compound	symmetry	functional	volume per atom [A^3/atom]
Ga8AlInAs2P8	C2	r²SCAN	21.2